First-principles data

Task: estimate the r2SCAN+rVV10 on r2SCAN geometries result for cleavage through a sheet of Rh on Ru sites in the (0001) plane of Ru in P6_3/mmc, No. 194 (Γ_Rh = 3.95 nm⁻² (1 per 4 primitive 2D cells), cell charge q = 0, cleaved between atomic planes spaced by 2.13 Å) (remark: not checked against measurements).
Answer: energy per unit cross-sectional area to cleave into two relaxed surfaces 6.32 J/m2